According to LC-ωPBE-D3(BJ)/SMD//B3LYP-D4, the aqueous cleavage of the Si-Si bond of Si(SiH3)(OH)2-SiH3 (a cluster model of silicon) by F⁻ (no further explicit waters, etchant at 1 mol/L, associative path) (remark: this method missed its lab check; with so few waters the barrier may be far off) has a largest free energy barrier at 25 °C measured from the reactants or any preceding minimum of 21.8 kJ/mol and a log10 of the Eyring rate constant per bond (s⁻¹) at 25 °C and 1 M etchant of 9.0.

According to ωB97M-V/C-PCM//B3LYP-D4, Si–N bond cleavage in SiF3-NHSi(CH3)3 (a cluster model of SiCN) by H3PO4 in aqueous solution (explicit solvation by 3 further H2O, 1 mol dm⁻³ etchant, by an associative mechanism) (remark: this method missed its lab check; rough, as its top isn't a saddle; ωB97M-V's Si-N barriers are far below those from measured etch rates) has a largest free energy barrier at 25 °C measured from the reactants or any preceding minimum of 68.0 kJ/mol and a log10 of the Eyring rate constant per bond (s⁻¹) at 25 °C and 1 M etchant of 0.9.

According to LC-ωPBE-D3(BJ)/SMD//B3LYP-D4, the aqueous cleavage of the Si-O bond of Si(OSi(OH)3)2(OH)-OSi(OH)3 (a cluster model of SiO2) by water (helped by H3PO4) (3 extra explicit H2O, [etchant] = 1 M, associative alternative to the lowest pathway found) (remark: this method missed its lab check) has a largest free energy barrier at 25 °C measured from the reactants or any preceding minimum of 86.3 kJ/mol.

According to ωB97M-V/C-PCM//B3LYP-D4, the SiF3-SiH2OH + HO2⁻ reaction in water (Si–Si bond oxidation, silicon cluster model) (3 additional explicit water molecules, 1 M etchant, stepwise oxidation) (remark: this method missed its lab check) has a Gibbs free energy of activation ΔG‡ at 25 °C for the greatest climb from the reactants or any previously reached minimum (whether or not on the path) of 67.6 kJ/mol and a log10 of the Eyring rate constant per bond (s⁻¹) at 25 °C and 1 M etchant of 0.9.

At the PBE0-D3(BJ)/SMD//B3LYP-D4 level, aqueous-phase Si–N bond breaking by H3PO4 in silicon nitride modeled by the Si(NH2)2(OH)-NHSiH3 cluster (microsolvated with 1 extra H2O, 1 mol·L⁻¹ etchant, associative (via adduct)) (remark: this method missed its lab check; probably overstates the barrier, as another protonated group would leave first; ωB97M-V's Si-N barriers are far below those from measured etch rates) shows a largest free energy barrier at 25 °C measured from the reactants or any preceding minimum of 33.1 kJ/mol and a log10 of the Eyring rate constant per bond (s⁻¹) at 25 °C and 1 M etchant of 7.0.

According to ωB97M-V/SMD//B3LYP-D4, H3O⁺-mediated Ge–O bond hydrolysis in Ge(OH)–OGeOH (GeO cluster model) in aqueous solution (extra explicit H2O: 3, etchant: 1 M, path: second alternative to the lowest found, mechanism: associative) (remark: this method missed its lab check) has a largest free energy barrier at 25 °C measured from the reactants or any preceding minimum of 29.5 kJ/mol.

At the ωB97M-V/SMD//B3LYP-D4 level, bond-breaking attack by aqueous HF, with H3O⁺ present, on the Ge–O bond of the Ge-silicate model cluster GeF3–OSi(OH)3 (associative reaction path, 1 M etchant as a preformed complex, 3 added explicit waters) (remark: this method missed its lab check) shows a largest free energy barrier at 25 °C measured from the reactants or any preceding minimum of 38.1 kJ/mol and a log10(k_Eyring/s⁻¹) per bond at 25 °C with 1 mol/L pre-associated etchant of 6.1.

At the LC-ωPBE-D3(BJ)/SMD//B3LYP-D4 level, Si-O scission by HF2⁻(aq) in Si(C2H5)(CH3)2-OSiH3 (silylated oxide/low-k cluster model) (explicit solvation by 3 further H2O, 1 mol dm⁻³ etchant, by an associative mechanism) (remark: this method missed its lab check) shows a largest free energy barrier at 25 °C measured from the reactants or any preceding minimum of 95.6 kJ/mol and a log10 of the Eyring rate constant per bond (s⁻¹) at 25 °C and 1 M etchant of -3.9.

At the LC-ωPBE-D3(BJ)/SMD//B3LYP-D4 level, the aqueous cleavage of the Si-N bond of Si(NHSiH3)(NH2)2-NHSiH3 (a cluster model of silicon nitride) by OH⁻ with N(CH3)4⁺ (3 further explicit waters, etchant at 1 mol/L, its parts already together, associative path) (remark: this method missed its lab check; ωB97M-V's Si-N barriers are far below those from measured etch rates) shows a largest free energy barrier at 25 °C measured from the reactants or any preceding minimum of 52.5 kJ/mol and a log10(k_Eyring/s⁻¹) per bond at 25 °C with 1 mol/L pre-associated etchant of 3.6.

According to ωB97M-V/SMD//B3LYP-D4, the wet-etch step hydrolysing the Ge-H bond of Ge(SiH3)3-H (SiGe cluster model) with water and assisting NH3 (reactants plus 3 explicit H2O, etchant conc. 1 M, direct non-adduct route) (remark: this method missed its lab check; ωB97M-V's barriers for Ge and SiGe are far above those from measured etch rates) has a largest free energy barrier at 25 °C measured from the reactants or any preceding minimum of 147.7 kJ/mol, a log10 of the Eyring rate constant per bond (s⁻¹) at 25 °C and 1 M etchant of -13.1 and a log_10 of the second-order transition-state theory rate constant per bond in M⁻¹ s⁻¹ (25 °C, dilute limit) of -13.1.

At the LC-ωPBE-D3(BJ)/SMD//B3LYP-D4 level, the aqueous cleavage of the Si-O bond of Si(OH)F2-OH by two HF (3 further explicit waters, etchant at 1 mol/L, its parts already together, an alternative to the lowest path found, associative path) (remark: this method missed its lab check) shows a largest free energy barrier at 25 °C measured from the reactants or any preceding minimum of 42.8 kJ/mol.

At the PBE0-D3(BJ)/SMD//B3LYP-D4 level, the aqueous cleavage of the Si-O bond of Si(OSiH3)(OH)2-OH (a cluster model of SiO2) by H2PO4⁻ (3 further explicit waters, etchant at 1 mol/L, an alternative to the lowest path found, associative path) (remark: this method missed its lab check) shows a largest free energy barrier at 25 °C measured from the reactants or any preceding minimum of 43.2 kJ/mol.

At the r²SCAN-D4/SMD//B3LYP-D4 level, the aqueous cleavage of the Si-Ge bond of Si(OH)2-Ge on an edge of a ten-atom cage cut from silicon and capped with H, as on a (100) face, with Si elsewhere (a cluster model of SiGe) by HF2⁻ (explicit solvation by 3 further H2O, 1 mol dm⁻³ etchant, by an associative mechanism) (remark: this method missed its lab check; ωB97M-V's barriers for Ge and SiGe are far above those from measured etch rates) shows a largest free energy barrier at 25 °C measured from the reactants or any preceding minimum of 33.6 kJ/mol and a log10 of the Eyring rate constant per bond (s⁻¹) at 25 °C and 1 M etchant of 6.9.

According to ωB97M-V/SMD//B3LYP-D4, SiH(OSiH3)(SiH3)-SiH3 as a cluster model of native oxide on Si, Si-Si bond oxidized by H2O2(aq) with HF(aq) (multi-step oxidation pathway, 3 extra explicit waters, 1 mol L⁻¹ pre-associated etchant) (remark: this method missed its lab check) has a largest free energy barrier at 25 °C measured from the reactants or any preceding minimum of 107.4 kJ/mol and a log10(k_Eyring/s⁻¹) per bond at 25 °C with 1 mol/L pre-associated etchant of -6.0.

According to DLPNO-CCSD(T)/CBS//B3LYP-D4 plus ωB97M-V/SMD solvation, the Si–F bond-breaking reaction of Si(OH)3-F with water in the aqueous phase (no extra explicit waters, [etchant] = 1 mol/L, by an associative mechanism) (remark: this method missed its lab check) has a largest free energy barrier at 25 °C measured from the reactants or any preceding minimum of 142.2 kJ/mol and a common logarithm of the transition-state theory (TST) rate per bond per second in pure water at 25 °C of -12.1.

According to ωB97M-V/C-PCM//B3LYP-D4, HF2⁻-induced splitting of Ge(OH)3-OGe(OH)3 (GeO2 model cluster) at its Ge–O bond under aqueous conditions (explicit solvation by 6 further H2O, 1 mol dm⁻³ etchant, by an associative mechanism) (remark: this method missed its lab check) has a largest free energy barrier at 25 °C measured from the reactants or any preceding minimum of 17.8 kJ/mol and a log10 of the Eyring rate constant per bond (s⁻¹) at 25 °C and 1 M etchant of 9.7.